Calculated properties

According to PET-OMAD-S+D3(BJ) (machine-learned potential), TaAs2 in #12 ((010) biaxial strain, ε = +1.6%) has an E_strained − E_unstrained of 7.859 meV per atom and a mean in-plane stress (negative in compression) of 4.526 GPa.